DFT results

At the B2GP-PLYP-D3(BJ)//ωB97X-D3(BJ) level, gaseous PF2Cl (name: chlorodifluorophosphine) (remark: not checked against measurements) shows an adiabatic ionisation energy of 10.56 eV, an adiabatic electron affinity of 0.63 eV and an anion VDE of 3.38 eV.
At the r2SCAN meta-GGA level, an extra B atom in amorphous Ta2N (mean over cells, at the most stable site) (remark: a learned potential made the glass) shows a distance from B to the nearest host atom of 2.24 Å and a coordination number of B of 6.7.
According to HSE06 hybrid DFT, silicon at an interstitial site (Si_i) in wurtzite AlN (remark: a lower state may be missing; the guest may have taken a host atom's site; the host's gap may be too narrow; this method missed its lab check) has a (+2/+4) charge transition level above the VBM of 2.25 eV and a (+2/+4) charge transition level below the CBM of 3.34 eV.
At the rev-vdW-DF2//r2SCAN+rVV10 level, the etch step *RuF4 + *F → RuF5(g) (the Ru is an adatom, and takes F from the terrace) on Ru(0001) with 8.9×10¹⁴ F/cm² on its terrace (simulation cell with a 1.01 nm² cross-section parallel to the surface) (remark: not checked against measurements; the open-shell product is less sure) shows a maximum energy climb along the path through desorption, from any state to a later one of 3.22 eV.
At the r2SCAN meta-GGA level, Si3N4 (space group P63/m) (β-Si3N4-type structure, in shear on (10-10) along [-12-10], other stresses relaxed) (remark: this method missed its lab check) shows a theoretical strength as a fraction of the shear modulus (τth/μ) of 0.239.
At the harmonic transition-state theory on r2SCAN+rVV10//rev-vdW-DF2 level, cyclo[CH(SiH3)CHCHCHCH]* → Cp(ads) + SiH3* on the Si-terminated (110) surface of Mo3Si (remark: the same calculation in rev-vdW-DF2 missed its lab check on barriers) shows a log10 k_fwd (s⁻¹) at 200 °C of 10.0, a log10 k_fwd (s⁻¹) at 300 °C of 10.7, a log10 k_fwd (s⁻¹) at 400 °C of 11.2, a log10(k_rev/s⁻¹) at 300 °C, per site at unit coverages of 9.2 and a log10 of the probability of reaction per surface impingement from the gas at 300 °C of 0.0.
At the PBEsol (partly with r2SCAN force constants) + T-matrix and Boltzmann transport level, Ti on Ga's site in β-Ga2O3 (space group C2/m) (octahedral Ga site, charge +1, no free-carrier scattering, 1e20 defects/cm³, 300 K, relaxation-time approximation) (remark: the same calculation in r2SCAN missed its lab check on dopants that give free carriers; the defect's scattering is probably a little low; the change in the bonds probably reaches beyond the atoms calculated) shows an upper cutoff frequency for 50% of the cumulative phonon thermal conductivity of 2.2 THz and a mean free path below which phonons carry 50% of the heat of 76 nm.
According to unimolecular rate theory on PBE0-D3(BJ), gaseous H2O2 (10 Pa diluted in 100 Pa N2) (remark: the same calculation in ωB97M-V missed its lab check on main-group rates; faster routes may be missing) has a log10 of an upper bound on the summed rates of all one-step unimolecular decomposition channels in s⁻¹ at 100 °C of -16.7, a log10 of an upper bound on the summed rates of all one-step unimolecular decomposition channels in s⁻¹ at 200 °C of -11.1, a log10 of an upper bound on the summed rates of all one-step unimolecular decomposition channels in s⁻¹ at 300 °C of -7.5, a log10 of an upper bound on the summed rates of all one-step unimolecular decomposition channels in s⁻¹ at 400 °C of -4.9 and a temperature at which the upper bound on the total single-step unimolecular decomposition rate constant reaches 0.01 s⁻¹ of 575 °C.
According to HSE06 on r2SCAN geometries, an O atom (bonded to 3 In and 1 Zn; 3.78 Å from the defect) at an O vacancy (charge 0; the missing O was bonded to 3 In; nearest metals In at 1.8 Å, In at 1.9 Å, In at 2.7 Å, Zn at 3.0 Å and Zn at 3.3 Å) in amorphous In-Zn oxide (In:Zn = 1:1) (remark: such values missed their lab check; a learned potential made the glass) has a ¹⁷O quadrupole coupling constant (C_Q) of -2.66 MHz.
At the ωB97M-V//ωB97X-D3(BJ) level, the gas-phase dissociation HfCl3(NC4H8)⁻ → HfCl2(NC4H8)⁻ + Cl (ligand: pyrrolidino) (remark: not checked against measurements) shows a dissociation energy D_0 of 5.08 eV.
At the r2SCAN+rVV10 level, a freestanding (210)-oriented antipolar Pbca HfO2 thin film with a thickness of 7 cation layers (pristine surface, indexed using lattice parameters 10.0, 5.2 and 5.0 Å) (remark: not checked against measurements) shows a surface energy σ (mean of both faces) of 2.2 J m⁻², a relative energy ΔE referenced to monoclinic P21/c bulk of 724.4 meV per cation, an E_rel of the parent crystal (reference: bulk monoclinic P21/c) of 24.0 meV per cation and an absolute vacuum-level difference between the two surfaces of 0.11 eV.
At the PBEsol + defect scattering theory level, a gold-on-aluminum antisite defect (Au_Al) in monoclinic AuAl (space group #11) (the 2e Al site whose nearest neighbor is Au at 2.59 Å, cell with β = 92°) (remark: not checked against measurements) shows an average residual resistivity per at.% over crystal directions, dilute limit of 7.94 μΩ cm per at.%.